Compound; Symmetry; System; Method; Remark; Result
rutile TiO2; P42/mnm; Cr on Ti's site, charge +1, spin 1/2, about C1 symmetry, nucleus: Ti with 6 O at 1.92 to 2.00 Å, 2.96 Å from the atom with the most spin; PBEsol on HSE06 geometries; hardly checked against measurements for such a metal; "isotropic ⁴⁷Ti hyperfine coupling a -8.57 MHz; axial ⁴⁷Ti hyperfine coupling b (A∥ = a + 2b) -0.66 MHz"
hydrogenated amorphous silicon carbonitride (SiCN:H) with 21% H (modelled as Si46N32C26H28); -; reaction Si-C + HCl → Si-Cl + H-C of one molecule with one Si-C bond, at one 1.94 Å bond picked for a low transition state, with the attacked Si bonded to 2 N and 2 C, and the leaving C to 4 Si at angles of 85°, 91° and 134° to the bond, with the molecule beside it, before it reacts; r²SCAN+rVV10; the glass is a bond-switching model; "distance from the attacked Si to the leaving C 1.93 Å; distance from the attacked Si to the molecule's Cl 3.63 Å; distance from the molecule's Cl to the transferred H 1.36 Å; distance from the leaving C to the transferred H 3.58 Å"